| Crystal | Symmetry | measured | Functional | Result |
|---|---|---|---|---|
| CrZrSbO6 | P42nm | - | r2SCAN+U | density ρ 5.78 g/cc; E_compound − E_competing phases 43 meV/atom |
| InNi2Sc4Si4 | C2/m, #12 | - | r2SCAN meta-GGA | density ρ 4.81 g/cc; E_compound − E_competing phases -8 meV/atom; E_coh 5.06 eV per atom; D(EF) 0.31 per eV per atom |
| PtGe2 | Pnnm | - | r2SCAN meta-GGA | density ρ 10.62 g/cc; E_compound − E_competing phases 16 meV/atom; E_coh 4.79 eV per atom; D(EF) 0.34 per eV per atom |
| RhCaSr2 | Pnma, #62 | - | r2SCAN+rVV10 | density ρ 3.90 g/cc; E_compound − E_competing phases 24 meV/atom; E_coh 3.17 eV per atom; D(EF) 0.54 per eV per atom |
| In11S16 | P-4m2, #115 | - | r2SCAN meta-GGA | density ρ 4.54 g/cc; E_compound − E_competing phases 18 meV/atom; E_coh 3.47 eV per atom; D(EF) 0.14 per eV per atom |
| Al2V3C | P4_132, #213 | - | r2SCAN meta-GGA | density ρ 4.97 g/cc; E_coh 5.27 eV per atom; D(EF) 0.52 per eV per atom |
| Ni3Hf3Sb4 | I-43d, #220 | - | optB88-vdW | density ρ 10.59 g/cc; E_compound − E_competing phases 37 meV/atom |
| Hg4In3 | P-1 | - | r2SCAN meta-GGA | density ρ 10.30 g/cc; E_compound − E_competing phases 7 meV/atom; D(EF) 0.40 per eV per atom |
| BiIn2P | I-42d, #122 | - | HSE06+D3 | density ρ 6.52 g/cc; E_compound − E_competing phases 69 meV/atom |
| Fe2O(BO3) | P21/c | - | r2SCAN+U | density ρ 4.44 g/cc; E_compound − E_competing phases 25 meV/atom |
| ZnTi3N2 | P63/mmc | - | r2SCAN meta-GGA | density ρ 5.53 g/cc; E_compound − E_competing phases 43 meV/atom; E_coh 5.59 eV per atom; D(EF) 0.38 per eV per atom |
| V2HfO6 | C2/m, #12 | - | r2SCAN+U | density ρ 5.10 g/cc; E_compound − E_competing phases 57 meV/atom |
| In2Ir | Fddd, #70 | - | r2SCAN meta-GGA | density ρ 11.69 g/cc; E_compound − E_competing phases 29 meV/atom; E_coh 4.23 eV per atom; D(EF) 0.49 per eV per atom |
| SbAsSe3 | P2_1/c, #14 | - | r2SCAN+rVV10 | density ρ 5.22 g/cc; E_compound − E_competing phases 18 meV/atom; E_coh 2.97 eV per atom |
| Fe2Ba2As4O11 | I4/mcm, #140 | - | r2SCAN+U | density ρ 4.67 g/cc; E_compound − E_competing phases -21 meV/atom |
| Al3Tc4 | I4/mmm, #139 | - | r2SCAN meta-GGA | density ρ 8.05 g/cc; E_compound − E_competing phases 30 meV/atom; E_coh 5.57 eV per atom; D(EF) 0.37 per eV per atom |
| MoZn7 | Fm-3m | - | r2SCAN meta-GGA | density ρ 8.04 g/cc; E_coh 2.01 eV per atom; D(EF) 0.274 per eV per atom |
| protoenstatite (magnesium metasilicate) | - | density 3.1 g/cm³ (protoenstatite, theoretical (X-ray) density) | r2SCAN meta-GGA | density ρ 3.10 g/cc; E_compound − E_competing phases 6 meV/atom; E_coh 6.04 eV per atom |
| SnHgAg2Te2Se2 | C2, #5 | - | r2SCAN+rVV10 | density ρ 6.53 g/cc; E_compound − E_competing phases 39 meV/atom; E_coh 2.82 eV per atom |
| Na3SbO4 | P2/c | - | r2SCAN meta-GGA | density ρ 4.36 g/cc; E_compound − E_competing phases -95 meV/atom; E_coh 3.97 eV per atom |
| Ga4Ni2Er3 | P-6, #174 | - | r2SCAN meta-GGA | density ρ 9.28 g/cc; E_compound − E_competing phases 18 meV/atom; D(EF) 0.41 per eV per atom |
| luzonite-type Ga3InN4 | - | - | r2SCAN meta-GGA | density ρ 6.39 g/cc; E_compound − E_competing phases 55 meV/atom; E_coh 4.22 eV per atom |
| CaBa3Si8 | R32, #155 | - | r2SCAN meta-GGA | density ρ 3.83 g/cc; E_compound − E_competing phases 34 meV/atom; E_coh 4.21 eV per atom |
| Ti4CoSe8 | C2/m, #12 | - | r2SCAN meta-GGA | density ρ 5.51 g/cc; E_compound − E_competing phases -2 meV/atom; E_coh 4.56 eV per atom; D(EF) 0.35 per eV per atom |
| Ga6Co5 | Immm, #71 | - | r2SCAN meta-GGA | density ρ 8.68 g/cc; E_compound − E_competing phases 11 meV/atom; E_coh 3.88 eV per atom; D(EF) 0.40 per eV per atom |
| Nb2CH | P3m1, #156 | - | r2SCAN meta-GGA | density ρ 7.41 g/cc; E_compound − E_competing phases -32 meV/atom; D(EF) 0.28 per eV per atom |
| GaAg2BS4 | I-4, #82 | - | r2SCAN meta-GGA | density ρ 4.69 g/cc; E_compound − E_competing phases 20 meV/atom; E_coh 3.81 eV per atom |
| CuLa2Sb4 | P-4m2, #115 | - | r2SCAN+rVV10 | density ρ 7.12 g/cc; E_compound − E_competing phases 6 meV/atom; E_coh 4.32 eV per atom; D(EF) 0.35 per eV per atom |
| AgInTeS | I212121 | - | r2SCAN meta-GGA | density ρ 5.48 g/cc; E_compound − E_competing phases 31 meV/atom; E_coh 3.07 eV per atom |
| YSc2S4 | Cmcm | - | r2SCAN meta-GGA | density ρ 3.59 g/cc; E_compound − E_competing phases 19 meV/atom; E_coh 5.70 eV per atom; D(EF) 0.41 per eV per atom |
| BiAl2As | P-4m2, #115 | - | r2SCAN+rVV10 | density ρ 5.21 g/cc; E_compound − E_competing phases 77 meV/atom; E_coh 3.50 eV per atom |
| YNMO (Y2NiMnO6) | P2_1/c, #14 | - | r2SCAN meta-GGA | density ρ 5.97 g/cc; E_compound − E_competing phases -41 meV/atom; E_coh 6.18 eV per atom |